DFT results

compound	space group	system	experiment	functional	remark	result
orthorhombic YCrO3	-	(100) surface plane, 5.6 Å film	-	r2SCAN	not the ground state	EA 3.3 eV
rock-salt InN	Fm-3m	(001) surface, 20.9 Å film	-	WC	doubtful: it includes the strain energy of another functional's geometry	surface energy γ 0.9 J/m^2
hcp Cd	-	(10-10) surface plane, 15.2 Å film	-	PBEsol	doubtful	average DOS within approximately ±0.2 eV of the Fermi level 0.342 states/eV per atom
In3P2As	P3m1	-	-	HSE06	-	calculated largest energy gap near the Fermi level 0.972 eV; calculated ε(lowest unoccupied) − ε(highest occupied) 0.972 eV
Mg2ZnCd5O8	Pm	-	-	WC	-	atomic volume 15 Å³/atom
Si2N2O	Cmc21	(010) surface plane, 8.3 Å film	-	PET-OMAD-S+D3(BJ) (machine-learned potential)	-	surface energy γ 2.4 J/m^2
Cd3Zn2S3Se2	R3m	(11-20) surface plane, 8.1 Å film	-	PBE	doubtful: it includes the strain energy of another functional's geometry	surface energy γ 0.3 J/m^2
VReB4	P-6m2	-	-	PBEsol	-	compression modulus 301 GPa
W2S3Se	Cm	two-dimensional (2D) nanosheet, 3 layers	-	PBE	doubtful	EA 4.9 eV
PdNiSi4	R-3m	(11-20) surface, 3.9 Å film	-	r2SCAN	doubtful: it includes the strain energy of another functional's geometry	surface energy γ 1.1 J/m^2
NbSe2Br2	P-1	-	-	HSE06	-	calculated band-gap energy 1.7 eV
Rh2CdSn	Fm-3m	-	-	PBEsol	-	formation energy from the elements -0.4 eV atom⁻¹
In2Ga4AsSb5	Pm	neutral Ga vacancy (site 3 of 4), 24-atom cell, from the pure elements	-	r2SCAN	-	defect formation enthalpy ΔHf 2.0 eV
NaZnH3	Pm-3m	-	-	r2SCAN	-	calculated band-gap energy 0.0 eV
orthorhombic Ag2SO4	Fddd	(010) surface plane, 14.2 Å film	-	PBEsol	-	ionisation energy 6.1 eV
wurtzite ZnS	P63mc	(11-20) surface, 9.5 Å film	bulk ZnS (2H, P63mc): band gap = 3.91 eV (2 K, gap at Gamma)	PBE	-	calculated band-gap energy 2.7 eV